DFT results

We ran hybrid DFT (HSE06) on Co3In2Ge (space group Cmmm, no. 65) (remark: without LO-TO splitting) and found that its highest zone-center phonon frequency is 313 cm⁻¹.
We ran SevenNet-l3i5 (machine-learned potential) on LuAl (space group Pm-3m, no. 221) (uniaxial [001] strain of -0.8%) (remark: without LO-TO splitting) and found that its highest zone-center phonon frequency is 237 cm⁻¹.
We ran SevenNet-0 (machine-learned potential) on HfCrSi2C4 (space group P3m1, no. 156) (remark: without LO-TO splitting) and found that its highest zone-center phonon frequency is 811 cm⁻¹.
We ran PET-OMat-S (machine-learned potential) on ScFe (space group Pm-3m) (remark: without LO-TO splitting) and found that its highest zone-center phonon frequency is 240 cm⁻¹.
We ran DFT (r2SCAN) on Ti2RuZn (space group P4/mmm, no. 123) (uniaxial [001] strain of +1%) (remark: without LO-TO splitting) and found that its highest zone-center phonon frequency is 309 cm⁻¹.
We ran DFT (PBEsol) on Ba2TlTaO6 (space group Fm-3m, no. 225) (remark: without LO-TO splitting) and found that its highest zone-center phonon frequency is 802 cm⁻¹.
When MgCdZn2Se2S2 (space group C2, no. 5) ((001) biaxial strain, ε = -1.5%) is calculated with MACE-MPA-0 (machine-learned potential) (remark: without LO-TO splitting), the highest zone-center phonon frequency is 328 cm⁻¹.
When Ba2ZrTiN4 (space group P4mm, no. 99) ((001) biaxial strain, ε = +1.2%) is calculated with MACE-MPA-0 (machine-learned potential) (remark: without LO-TO splitting), the highest zone-center phonon frequency is 733 cm⁻¹.